Simulation summary

Calculations on 3C-silicon carbide (space group F-43m) with DFT (PBEsol) yield an E − E(P63mc, form 1) of 1.31 meV atom⁻¹. Calculations on zinc blende ZnS with DFT (PBEsol) yield an E − E(P63mc, form 1) of -1.41 meV atom⁻¹.